Within r2SCAN, fluorine incorporated in place of oxygen in the amorphous InGaZnO4 network (O site, original bond lengths 1.84 Å (Ga), 1.96 Å (Zn), 2.19 Å (In)) (remark: a learned potential made the glass; not checked against measurements; one site in one model) is found to have a reaction energy of filling the O vacancy (negative if favourable) (from ½F2, charge 0 when empty and +1 when filled, Fermi level at the conduction band minimum) of -5.22 eV and a reaction energy of filling the O vacancy (negative if favourable) (from ½F2, charge +2 when empty and +1 when filled, Fermi level at the conduction band minimum) of -4.24 eV.